Calculated properties

compound; case; theory; shortest O-Cu bond length between adsorbate and surface [Å]
1-methoxy-2-methyl-2-propanol adsorbed on bare Cu(111); coverage 1.14 × 10¹⁴ cm⁻², molecular state; rev-vdW-DF2; 2.25